DFT results

MnNi3Ga2 (space group P-3m1, no. 164) was studied in PET-OMat-S (machine-learned potential), where its formation enthalpy equals -0.32 eV/atom.